Relaxed structures from a DFT study of a Si dangling bond (backed by two Si and one Ge, a centre of the Pb family) near the interface of SiO2 on Si0.5Ge0.5(001) strained to Si

They can include metastable forms and reference structures, such as a clean host or a free molecule. Learned potentials proposed many of the starting structures, and made any amorphous part.

A reaction's end (Ge44H8O70Si89), relaxed in r2SCAN:
211
Lattice="10.8886 0 0 0 10.8886 0 0.5626 0.159 30.5215" pbc="T T T"
O 2.865 8.155 0.135
O 8.379 2.665 0.249
Si 4.406 4.14 0.63
Si 1.695 7.079 0.586
Si 3.935 9.317 0.626
Si 1.321 1.237 0.707
Si 7.503 7.345 0.749
Si 9.14 9.1 0.738
Si 7.285 1.54 0.762
Si 9.451 3.777 0.835
Si 2.803 5.387 1.863
Ge 5.623 8.224 1.935
Si 8.314 5.493 1.986
Ge 0.139 8.227 1.957
Si 2.811 10.874 2.003
Ge 5.724 2.795 2.05
Si 8.28 10.815 2.112
Ge 0.105 2.626 2.175
Ge 4.207 6.759 3.298
Ge 4.218 1.384 3.357
Si 1.534 4.078 3.389
Ge 9.712 6.788 3.421
Si 1.488 9.549 3.425
Si 7.024 4.159 3.468
Si 6.878 9.548 3.478
Ge 9.619 1.258 3.556
Si 2.876 8.169 4.733
Si 2.887 2.762 4.785
Si 8.321 2.76 4.848
Ge 0.17 5.392 4.843
Ge 5.556 5.431 4.825
Si 8.305 8.188 4.788
Ge 0.144 10.804 4.925
Ge 5.531 10.892 4.865
Ge 1.547 1.38 6.219
Ge 6.962 1.391 6.24
Si 4.194 4.081 6.231
Si 9.662 4.063 6.249
Ge 1.568 6.813 6.205
Ge 6.972 6.821 6.217
Si 4.152 9.503 6.21
Si 9.609 9.481 6.267
Ge 5.583 2.769 7.649
Si 2.867 5.42 7.634
Si 8.298 5.403 7.611
Ge 0.149 8.165 7.632
Ge 5.573 8.209 7.627
Si 2.836 10.847 7.617
Si 8.286 10.863 7.637
Ge 0.155 2.74 7.658
Ge 4.181 1.348 9.001
Si 1.543 4.079 9.043
Ge 9.648 6.762 9.018
Si 1.505 9.527 9.039
Si 6.944 9.546 9.044
Ge 9.628 1.347 9.06
Si 6.981 4.092 9.053
Ge 4.2 6.805 9.054
Si 2.88 2.732 10.423
Ge 11.03 5.383 10.444
Si 2.852 8.211 10.442
Si 8.298 8.165 10.378
Ge 5.55 10.889 10.443
Si 8.298 2.751 10.468
Ge 5.598 5.412 10.466
Ge 11.016 10.84 10.47
Ge 1.56 1.352 11.842
Si 4.211 4.051 11.844
Ge 1.534 6.787 11.833
Si 9.584 9.478 11.807
Ge 6.906 1.399 11.877
Si 9.659 4.067 11.872
Ge 7.005 6.816 11.852
Si 4.166 9.572 11.852
Ge 11.072 2.729 13.246
Si 2.906 5.402 13.217
Ge 10.952 8.124 13.2
Ge 5.592 8.249 13.187
Si 8.208 10.794 13.174
Si 8.334 5.416 13.271
Si 2.861 10.89 13.321
Ge 5.533 2.78 13.372
Ge 9.611 1.244 14.479
Si 1.588 4.089 14.63
Ge 4.284 6.816 14.577
Si 1.459 9.442 14.553
Si 6.999 4.143 14.712
Ge 9.631 6.786 14.742
Si 6.89 9.544 14.686
Ge 4.152 1.384 14.852
Si 8.335 2.636 15.914
Si 2.812 8.11 15.908
Si 10.918 10.714 15.857
Ge 11.114 5.389 16.067
Ge 5.819 5.704 16.107
Si 8.252 8.229 16.074
Si 3.002 3.022 16.217
Ge 5.566 10.849 16.228
O 1.053 0.873 16.627
Si 9.999 3.636 17.186
Si 7.3 1.161 17.404
Si 4.244 4.611 17.365
Si 1.826 6.569 17.37
Si 3.926 9.489 17.388
Si 9.422 9.744 17.36
Si 0.716 2.059 17.704
O 2.199 2.733 17.679
H 2.159 10.831 17.705
Ge 6.953 7.173 17.777
O 3.069 5.637 17.903
O 8.401 10.927 17.898
O 2.786 10.315 18.236
H 9.573 4.03 18.539
O 6.864 2.053 18.699
O 5.053 4.036 18.657
O 1.111 7.21 18.682
O 9.992 8.964 18.688
H 4.474 1.253 18.913
H 3.933 1.753 18.851
Si 5.337 8.521 18.921
O 11.162 1.27 19.042
Si 6.343 3.413 19.403
Si 10.653 7.677 19.434
O 7.563 4.486 19.493
O 9.612 6.42 19.475
Si 8.031 6.041 19.676
O 5.87 9.854 19.752
O 4.811 7.476 20.08
Si 10.921 1.252 20.636
O 5.86 3.05 20.886
O 11.078 8.144 20.921
O 9.335 1.181 21.01
O 0.678 2.61 21.191
O 0.715 10.789 21.227
O 7.767 6.379 21.258
Si 5.638 10.379 21.277
O 4.652 0.753 21.431
O 3.275 2.963 21.527
Si 4.593 7.628 21.683
Si 4.729 2.33 21.78
O 7.065 10.85 21.842
O 1.601 4.961 21.917
Si 10.969 9.445 21.876
O 3.059 7.251 22.017
Si 8.611 0.239 22.125
Si 1.799 3.342 22.082
O 4.972 9.149 22.102
O 9.39 9.709 22.149
O 5.537 6.623 22.517
Si 7.057 6.114 22.698
Si 2.337 6.063 22.842
O 7.065 4.549 23.141
O 5.228 2.573 23.303
O 0.83 9.165 23.272
O 8.741 0.958 23.559
O 1.544 2.82 23.588
O 3.476 5.231 23.636
O 1.343 6.689 23.945
O 7.738 6.979 23.886
Si 6.253 3.528 24.117
H 2.022 3.215 24.324
Si 0.693 8.076 24.455
O 10.043 7.787 24.775
Si 8.109 1.211 25.014
O 7.236 2.574 24.973
O 5.404 4.425 25.168
Si 3.953 5.124 25.165
Si 8.614 7.235 25.221
O 7.201 10.81 25.439
O 2.811 4.178 25.833
O 4.035 6.584 25.839
O 1.405 8.63 25.777
O 9.348 1.433 26.03
O 8.766 5.825 26.022
O 7.974 8.369 26.193
O 5.452 8.832 26.208
Si 6.896 9.556 26.429
H 2.847 10.622 26.379
O 0.792 2.678 26.66
Si 4.557 7.671 26.921
Si 2.167 9.451 26.941
Si 10.186 2.236 27.146
Si 2.067 3.554 27.124
O 9.395 3.617 27.487
Si 8.998 5.194 27.496
O 3.274 8.42 27.571
O 3.139 2.607 27.872
O 5.299 4.163 27.92
O 6.93 10.167 27.936
O 5.429 6.845 28.019
O 1.646 4.779 28.079
O 1.101 9.954 28.054
O 5.415 1.46 28.245
O 10.205 6.039 28.206
O 7.622 5.354 28.324
O 10.375 1.196 28.383
Si 4.598 2.824 28.528
Si 6.039 5.455 28.593
Si 6.176 0.236 28.999
Si 0.606 5.532 29.056
Si 11.036 10.768 29.075
O 9.919 9.753 29.684
O 1.425 6.725 29.778
H 7.762 7.275 29.84
O 5.102 10.227 29.82
O 7.261 0.917 29.977
O 4.462 3.12 30.116
O 10.937 4.463 30.122
H 2.453 2.304 30.236
O 5.771 5.386 30.199
O 0.972 0.325 30.388

A reaction's end (Ge44H8O70Si89), relaxed in HSE06:
211
Lattice="10.8886 0 0 0 10.8886 0 0.5626 0.159 30.5215" pbc="T T T"
O 2.873 8.154 0.15
O 8.376 2.672 0.269
Si 4.416 4.155 0.634
Si 1.703 7.08 0.596
Si 3.942 9.314 0.638
Si 1.332 1.225 0.713
Si 9.152 9.107 0.749
Si 7.286 1.543 0.773
Si 7.516 7.348 0.771
Si 9.448 3.781 0.851
Si 2.814 5.397 1.872
Ge 5.63 8.223 1.947
Si 8.316 5.494 2.008
Ge 0.144 8.227 1.968
Si 2.81 10.863 2.016
Ge 5.722 2.797 2.057
Si 8.282 10.818 2.119
Ge 0.113 2.623 2.174
Ge 4.21 6.764 3.31
Ge 4.215 1.385 3.362
Si 1.541 4.08 3.389
Ge 9.715 6.792 3.433
Si 1.491 9.545 3.439
Si 7.022 4.16 3.478
Si 6.883 9.552 3.485
Ge 9.622 1.262 3.559
Si 2.878 8.17 4.743
Si 2.887 2.765 4.788
Ge 0.175 5.39 4.846
Ge 5.555 5.432 4.833
Si 8.305 8.192 4.793
Si 8.321 2.763 4.851
Ge 0.143 10.804 4.93
Ge 5.53 10.895 4.868
Ge 1.545 1.383 6.221
Ge 6.962 1.393 6.242
Si 4.19 4.083 6.235
Ge 1.57 6.812 6.211
Ge 6.972 6.824 6.221
Si 4.15 9.508 6.214
Si 9.661 4.065 6.25
Si 9.605 9.484 6.271
Ge 5.581 2.772 7.649
Si 2.866 5.419 7.639
Si 8.296 5.403 7.61
Ge 0.145 8.165 7.632
Ge 5.57 8.213 7.628
Si 2.833 10.848 7.617
Si 8.284 10.864 7.639
Ge 0.151 2.741 7.659
Ge 4.176 1.352 8.999
Si 1.539 4.081 9.044
Ge 9.643 6.763 9.018
Si 1.501 9.53 9.036
Si 6.942 9.549 9.044
Ge 9.623 1.35 9.061
Si 6.978 4.096 9.05
Ge 4.195 6.811 9.055
Si 2.876 2.736 10.42
Ge 11.026 5.384 10.442
Si 2.843 8.217 10.44
Si 8.292 8.167 10.374
Ge 5.544 10.892 10.438
Si 8.29 2.756 10.465
Ge 5.595 5.418 10.461
Ge 11.011 10.84 10.467
Ge 1.556 1.354 11.836
Si 4.202 4.06 11.836
Ge 1.523 6.794 11.832
Si 9.575 9.478 11.802
Si 4.157 9.578 11.845
Ge 6.896 1.406 11.871
Si 9.65 4.07 11.867
Ge 6.999 6.821 11.851
Ge 11.058 2.724 13.236
Si 2.898 5.409 13.21
Ge 10.941 8.13 13.203
Ge 5.577 8.252 13.182
Si 8.192 10.79 13.159
Si 8.328 5.419 13.264
Si 2.854 10.891 13.313
Ge 5.524 2.792 13.362
Ge 9.601 1.229 14.462
Si 1.568 4.097 14.61
Ge 4.269 6.821 14.577
Si 1.46 9.444 14.55
Si 6.996 4.15 14.704
Ge 9.612 6.791 14.744
Si 6.875 9.554 14.676
Ge 4.139 1.398 14.834
Si 10.925 10.719 15.847
Si 8.332 2.631 15.888
Si 2.806 8.118 15.914
Ge 11.099 5.385 16.056
Ge 5.82 5.719 16.099
Si 8.227 8.239 16.07
Si 2.984 3.04 16.185
Ge 5.567 10.885 16.209
O 1.028 0.913 16.576
Si 9.985 3.627 17.177
Si 4.237 4.619 17.346
Si 3.932 9.539 17.343
Si 9.417 9.749 17.34
Si 7.302 1.173 17.397
Si 1.815 6.566 17.356
Si 0.705 2.046 17.683
O 2.18 2.751 17.657
Ge 6.925 7.192 17.789
O 3.059 5.64 17.884
H 2.862 10.368 17.946
O 8.404 10.936 17.876
H 9.522 4.037 18.512
O 5.046 4.047 18.635
H 3.365 1.919 18.662
O 6.911 2.084 18.68
O 1.094 7.212 18.662
O 9.981 8.957 18.662
Si 5.298 8.552 18.92
O 11.204 1.273 19.047
O 4.131 1.409 18.957
Si 6.316 3.401 19.391
Si 10.634 7.672 19.411
O 7.523 4.498 19.5
O 9.595 6.418 19.456
H 3.799 0.823 19.638
Si 8.015 6.039 19.677
O 5.857 9.847 19.783
O 4.748 7.508 20.066
Si 10.937 1.242 20.635
O 5.851 3.031 20.878
O 11.07 8.146 20.892
O 9.357 1.168 21.018
O 0.694 2.588 21.212
O 0.738 10.772 21.206
O 7.793 6.375 21.266
Si 5.667 10.346 21.317
O 4.669 0.71 21.51
O 3.276 2.913 21.573
Si 4.59 7.61 21.677
Si 4.745 2.309 21.791
O 1.619 4.936 21.936
Si 10.985 9.433 21.862
O 7.096 10.822 21.853
O 3.063 7.236 22.034
Si 8.636 0.233 22.136
Si 1.805 3.32 22.114
O 5.002 9.113 22.131
O 9.418 9.71 22.161
O 5.545 6.587 22.47
Si 7.067 6.107 22.693
Si 2.343 6.048 22.858
O 7.078 4.548 23.153
O 0.852 9.141 23.249
O 5.259 2.565 23.303
O 8.751 0.955 23.565
O 1.53 2.81 23.616
O 3.482 5.227 23.654
O 1.34 6.675 23.948
O 7.722 6.979 23.89
Si 6.268 3.524 24.122
H 1.996 3.212 24.354
Si 0.691 8.067 24.443
O 10.038 7.788 24.744
Si 8.124 1.215 25.02
O 7.254 2.576 24.976
O 5.404 4.404 25.172
Si 3.963 5.119 25.178
Si 8.614 7.243 25.212
O 7.214 10.821 25.454
O 4.068 6.581 25.837
O 1.389 8.63 25.766
O 2.812 4.194 25.853
O 9.366 1.443 26.025
O 8.78 5.843 26.025
O 7.984 8.384 26.182
O 5.466 8.834 26.222
Si 6.905 9.565 26.438
H 2.835 10.617 26.36
O 0.804 2.684 26.675
Si 4.566 7.672 26.922
Si 2.159 9.446 26.927
Si 10.196 2.242 27.148
Si 2.076 3.56 27.141
O 9.402 3.623 27.479
Si 9.01 5.201 27.492
O 3.271 8.416 27.546
O 3.155 2.617 27.877
O 5.324 4.161 27.93
O 6.929 10.175 27.944
O 5.428 6.843 28.026
O 1.097 9.95 28.041
O 1.651 4.77 28.108
O 10.22 6.037 28.203
O 5.417 1.464 28.272
O 7.633 5.369 28.317
O 10.38 1.192 28.375
Si 4.609 2.834 28.54
Si 6.052 5.46 28.597
Si 6.181 0.238 29.015
Si 0.608 5.534 29.07
Si 11.043 10.766 29.069
O 9.934 9.757 29.697
O 1.432 6.719 29.794
O 5.115 10.228 29.84
H 7.783 7.265 29.864
O 7.265 0.918 29.99
O 4.457 3.148 30.119
O 10.921 4.482 30.139
O 5.789 5.391 30.201
H 2.501 2.284 30.26
O 0.991 0.33 30.368

A reaction's end (Ge44H8O70Si89), relaxed in HSE06:
211
Lattice="10.8886 0 0 0 10.8886 0 0.5626 0.159 30.5215" pbc="T T T"
O 2.876 8.147 0.155
O 8.379 2.665 0.272
Si 4.409 4.149 0.633
Si 1.706 7.073 0.601
Si 3.945 9.308 0.642
Si 1.329 1.216 0.712
Si 7.287 1.535 0.77
Si 7.517 7.341 0.778
Si 9.153 9.099 0.755
Si 9.45 3.773 0.858
Si 2.816 5.392 1.88
Si 8.318 5.487 2.013
Ge 0.148 8.221 1.972
Ge 5.632 8.218 1.953
Si 2.812 10.857 2.017
Ge 5.722 2.791 2.053
Si 8.284 10.813 2.12
Ge 0.117 2.617 2.178
Ge 4.213 6.761 3.318
Ge 4.217 1.381 3.362
Si 1.543 4.075 3.395
Ge 9.719 6.787 3.437
Si 1.494 9.541 3.443
Si 7.022 4.153 3.48
Si 6.886 9.548 3.489
Ge 9.623 1.258 3.564
Si 2.892 2.761 4.792
Ge 5.56 5.428 4.838
Si 2.882 8.169 4.751
Si 8.311 8.19 4.797
Si 8.325 2.76 4.857
Ge 0.18 5.388 4.851
Ge 0.146 10.802 4.934
Ge 5.535 10.894 4.87
Ge 1.551 1.38 6.225
Ge 6.966 1.39 6.248
Si 4.194 4.081 6.24
Ge 1.574 6.809 6.218
Ge 6.979 6.822 6.224
Si 4.158 9.509 6.22
Si 9.667 4.065 6.256
Si 9.611 9.481 6.277
Si 2.873 5.419 7.646
Si 8.305 5.405 7.617
Ge 0.151 8.165 7.639
Ge 5.58 8.213 7.632
Si 2.842 10.851 7.624
Si 8.291 10.863 7.644
Ge 0.162 2.744 7.664
Ge 5.587 2.771 7.655
Ge 4.177 1.361 9.012
Ge 9.649 6.766 9.03
Si 1.514 9.527 9.04
Ge 9.635 1.351 9.062
Si 1.549 4.083 9.056
Si 6.987 4.096 9.053
Ge 4.205 6.81 9.059
Si 6.95 9.55 9.052
Si 2.889 2.751 10.446
Si 2.853 8.211 10.447
Si 8.301 8.173 10.39
Ge 5.547 10.892 10.44
Si 8.304 2.758 10.465
Ge 5.606 5.418 10.465
Ge 11.035 5.388 10.453
Ge 11.031 10.847 10.465
Ge 1.564 1.36 11.848
Ge 1.54 6.786 11.847
Si 9.603 9.488 11.802
Si 4.163 9.576 11.85
Ge 6.904 1.409 11.861
Si 4.22 4.082 11.865
Si 9.658 4.071 11.875
Ge 7.005 6.818 11.861
Si 8.213 10.804 13.142
Ge 10.966 8.138 13.207
Ge 5.575 8.244 13.188
Ge 11.062 2.728 13.25
Si 2.913 5.424 13.257
Si 8.339 5.421 13.275
Si 2.865 10.892 13.318
Ge 5.561 2.802 13.366
Ge 9.583 1.251 14.473
Si 1.581 4.08 14.635
Ge 4.258 6.872 14.638
Si 1.466 9.46 14.568
Si 6.92 9.535 14.639
Si 7.017 4.158 14.732
Ge 9.636 6.797 14.736
Ge 4.177 1.395 14.816
Si 10.904 10.729 15.835
Si 8.381 2.675 15.944
Si 2.82 8.214 16.002
Ge 11.139 5.423 16.054
Ge 5.81 5.714 16.115
Si 8.25 8.233 16.062
Si 3.007 2.999 16.195
Ge 5.648 10.878 16.15
O 0.988 0.945 16.54
Si 10.068 3.671 17.21
Si 4.218 4.6 17.345
Si 9.423 9.749 17.341
Si 7.327 1.177 17.395
Si 1.831 6.599 17.386
Si 4.024 9.648 17.401
Si 0.753 2.045 17.7
O 2.301 2.589 17.689
Ge 6.946 7.174 17.767
H 3.034 0.755 17.948
O 3.055 5.632 17.893
O 8.416 10.936 17.887
O 3.119 10.731 18.24
O 5.001 3.958 18.618
H 9.612 4.07 18.551
O 9.986 8.94 18.65
O 6.803 2.015 18.692
O 1.091 7.184 18.709
Si 5.367 8.549 18.924
O 11.15 1.276 19.032
Si 6.308 3.394 19.374
O 7.526 4.471 19.422
Si 10.622 7.666 19.428
O 9.585 6.411 19.468
Si 8.008 6.016 19.657
O 5.956 9.844 19.765
O 4.854 7.494 20.081
H 2.682 9.622 20.151
H 2.597 8.9 20.31
Si 10.892 1.281 20.623
O 5.83 3.081 20.867
O 11.015 8.162 20.913
O 9.31 1.229 21.01
O 0.664 2.636 21.167
O 7.754 6.307 21.246
O 0.661 10.816 21.229
O 4.633 0.772 21.321
Si 5.645 10.408 21.255
O 3.252 2.963 21.53
Si 4.709 2.331 21.746
Si 4.624 7.657 21.681
O 1.605 4.979 21.915
Si 10.911 9.466 21.859
O 7.031 10.936 21.867
O 3.096 7.248 22.008
Si 8.588 0.282 22.122
Si 1.779 3.359 22.072
O 4.982 9.185 22.093
O 9.333 9.737 22.113
O 5.569 6.673 22.534
Si 7.063 6.097 22.7
Si 2.352 6.079 22.834
O 7.019 4.539 23.155
O 5.22 2.533 23.269
O 0.768 9.185 23.253
O 8.755 0.962 23.568
O 1.503 2.836 23.571
O 3.473 5.24 23.638
O 1.36 6.729 23.92
O 7.794 6.941 23.872
Si 6.218 3.493 24.108
H 1.958 3.236 24.316
Si 0.693 8.102 24.442
O 10.065 7.779 24.815
Si 8.106 1.206 25.016
O 7.208 2.548 24.96
O 5.351 4.354 25.169
Si 3.933 5.11 25.167
Si 8.631 7.222 25.225
O 7.212 10.798 25.443
O 1.432 8.684 25.734
O 2.762 4.201 25.831
O 4.062 6.563 25.841
O 9.334 1.45 26.035
O 8.778 5.822 26.04
O 7.964 8.358 26.177
O 5.453 8.824 26.218
Si 6.896 9.549 26.431
H 2.874 10.641 26.423
O 0.788 2.67 26.679
Si 4.559 7.658 26.922
Si 2.176 9.458 26.938
Si 2.059 3.554 27.131
Si 10.18 2.231 27.156
O 9.398 3.615 27.505
Si 9.008 5.192 27.511
O 3.265 8.4 27.552
O 3.157 2.622 27.854
O 5.331 4.155 27.931
O 6.92 10.168 27.934
O 5.426 6.836 28.026
O 1.094 9.937 28.045
O 1.642 4.759 28.109
O 10.217 6.032 28.219
O 5.409 1.458 28.277
O 7.633 5.367 28.335
O 10.369 1.174 28.375
Si 4.604 2.832 28.534
Si 6.05 5.456 28.602
Si 6.179 0.231 29.012
Si 0.61 5.526 29.077
Si 11.038 10.753 29.072
O 9.932 9.742 29.701
O 1.439 6.709 29.799
O 5.119 10.22 29.843
H 7.782 7.261 29.872
O 7.269 0.911 29.984
O 4.441 3.15 30.114
O 10.927 4.475 30.149
O 5.78 5.389 30.205
H 2.496 2.271 30.253
O 0.984 0.322 30.372
